Q: What does SCAN0 give for a neutral S vacancy (site 3 of 5) in Pb7S5SeTe (Cm) (42-atom cell)?
A: The computed largest gap near E$_{F}$ is 1.338 eV and the computed E$_{gap}$ (HOMO-LUMO) is 1.338 eV.